First-principles data

DFT (r2SCAN) run on LiO2Cl (#15) finished: CBM effective mass = 0.90 m_e
hybrid DFT (HSE06) run on Al3N2As (#156) finished: ΔE_f = -0.77 eV atom⁻¹
GFN1-xTB (tight binding) run on GeSi10C (#156), biaxially strained by -0.75% in the (11-20) plane finished: cell volume per atom = 20.2 Å³ per atom
hybrid DFT (HSE06) run on CaPd2As2P2 (#71) finished: DOS near E_F (about ±0.4 eV) = 0.126 states/eV per atom
DFT (LDA) run on SrSnS2 (#8) finished: cell volume per atom = 24.9 Å³ per atom
DFT-PBEsol run on TiRu5Al4 (#123) (remark: without LO-TO splitting) finished: highest-frequency Γ mode without LO–TO splitting = 353 cm⁻¹
BEEF-vdW run on Cs2CaCd2S4 (C2/m) finished: CBM effective mass = 0.31 m_e
MACE-MPA-0 (machine-learned potential) run on Zr2NbCo2 (#71), biaxially strained by +1.2% in the (001) plane finished: cell volume per atom = 17.3 Å³ per atom